First-principles data

According to LAK ΔSCF on r2SCAN geometries, an O atom (neighbours In at 2.10 Å (which has 5 O), In at 2.17 Å (5 O), In at 2.26 Å (6 O), In at 2.35 Å (6 O); 2.31 Å from the defect) at an O vacancy (charge +2; the missing O was bonded to 2 In and 2 Ga; nearest metals In at 2.3 Å, Ga at 2.5 Å, In at 2.6 Å, Ga at 3.0 Å and Ga at 3.3 Å) in amorphous InGaZnO4 of low density (5.53 g/cm³) (remark: not checked against measurements; a learned potential made the glass; without the cell's charged background, about 0.2 eV higher per unit of positive charge) has an O 1s core-level binding energy shift relative to the O average in the defect-free film of 0.34 eV.